Simulation summary

Task: estimate the AM05 result for ordered Na₁.₂₅Li₀.₇₅O (P-43m, No. 215) (remark: doubtful).
Answer: mh* (harmonic average over directions) 1.579 m_e

Q: What does PBE give for CsPbBr₂Cl (P4/mmm, No. 123)?
A: The mh* (harmonic average over directions) is 0.175 m_e.

Q: What does r2SCAN give for ordered SnS₁.₅Te₀.₂₅Se₀.₂₅ (R3m, No. 160)?
A: The mh* (harmonic average over directions) is 0.933 m_e, the Hill shear modulus is 26.02 GPa, the Hill Young's modulus EH is 64.68 GPa, the highest Γ-point phonon frequency of the simulation cell is 302.9 1/cm, the Poisson's ratio (Hill) is 0.243 and the polycrystalline longitudinal elastic wave velocity vl is 4.016 km s⁻¹.

Task: estimate the PBEsol result for ordered CaHf₀.₇₅Zr₀.₂₅S₃ (Pm, No. 6).
Answer: mh* (harmonic average over directions) 0.626 m_e and enthalpy of mixing ΔH_mix from the Pnma end members CaZrS₃ and CaHfS₃ 0.101 meV per atom

Q: What does LDA give for a free-standing 2D crystal of ordered Sb₂S₁.₅Te₁.₅ (Cm, No. 8) (1 layer)?
A: The mh* (harmonic average over directions) is 0.372 m_e.

Task: estimate the revPBE result for ordered CsBr₀.₂₅Cl₀.₇₅ (Im-3m, No. 229).
Answer: mh* (harmonic average over directions) 1.237 m_e

Q: What does PBE+D3(BJ) give for ordered Al₀.₆₂₅Ga₀.₃₇₅P₀.₈₇₅Sb₀.₁₂₅ (Cm, No. 8)?
A: The mh* (harmonic average over directions) is 0.294 m_e and the enthalpy of mixing ΔH_mix from the Cm end members Ga₈P₇Sb and Al₈P₇Sb is 5.017 meV per atom.

Q: What does LDA give for ordered Mg₀.₅Cd₀.₅Cr₂Se₄ (F-43m, No. 216)?
A: The mh* (harmonic average over directions) is 1.647 m_e and the highest spin magnetic moment among all atomic sites is 3.296 μB.

Q: What does PBEsol give for In₄AlGaP₄As₂ (C222, No. 21)?
A: The mh* (harmonic average over directions) is 0.125 m_e, the Hill shear modulus is 33.99 GPa, the Hill Young's modulus EH is 87.46 GPa, the highest Γ-point phonon frequency of the simulation cell is 382.6 1/cm and the enthalpy of mixing ΔH_mix from the I-4m2 end members In₂GaP₂As and In₂AlP₂As is 0.700 meV per atom.

Task: estimate the LDA result for ordered Sc₀.₆In₀.₄N (R-3m, No. 166).
Answer: mh* (harmonic average over directions) 0.397 m_e, Hill shear modulus 125.7 GPa, Hill Young's modulus EH 315.5 GPa, elastic stiffness constant C11 420.5 GPa, elastic stiffness constant C12 122.7 GPa and elastic stiffness constant C13 112.9 GPa

Task: estimate the rVV10 result for a free-standing 2D crystal of MoTe₄Br (P-1, No. 2) (1 layer) (remark: doubtful).
Answer: mh* (harmonic average over directions) 0.912 m_e

Q: What does LDA give for Bi4Sb4S6Te5Se (Pm) (remark: doubtful)?
A: The mh* (harmonic average over directions) is 0.375 m_e.